DFT results

When Hf7AlC2N2 (space group Pmm2, no. 25) (ε_biax = +1.5% in the (001) plane) is calculated with HSE, the density of states within about 0.4 eV of the Fermi level is 0.344 states/eV per atom.

When HfTi4S10 (space group P-3m1) (-3% biaxial strain in the (0001) plane) is calculated with rev-vdW-DF2, the density of states within about 0.4 eV of the Fermi level is 0.228 states/eV per atom, the energy relative to the unstrained cell is 18.17 meV/atom and the mean in-plane stress, positive in tension is -5.186 GPa.

We ran SOGGA11 on ZrIr2SiGe (space group I4mm, no. 107) (under uniaxial strain of -3% in the [001] direction) and found that its density of states within about 0.4 eV of the Fermi level is 0.391 states/eV per atom, its energy relative to the unstrained cell is 12.58 meV/atom and its uniaxial stress, positive in tension is -8.109 GPa.

We ran r2SCAN-L on CoSb3Se3S5 (space group Cm, no. 8) and found that its density of states within about 0.4 eV of the Fermi level is 0.416 states/eV per atom.